Calculations on Nb5MoCN5 (space group P3m1) with PET-OMat-S (machine-learned potential) yield a K0 of 309 GPa. With TPSS, we obtain for BeHgS2 (space group P-4m2) a calculated smallest direct gap of 1.204 eV. With PBEsol, we obtain for Ce2Ru2Zn (space group Immm) a heat of formation of -0.30 eV/atom. Calculations on Fr2KInH2F4 (space group I4/mmm) (in the Fr2KBiH2F4 lattice) with r2SCAN yield an average nearest-neighbour interatomic distance of 2.374 Å and an In-site bond length averaged over the 6 nearest neighbours of 2.085 Å.